Calculated properties

r²SCAN gives Hf3Re2N(210) surface [P4132, No. 213] a WF of 3.56 eV.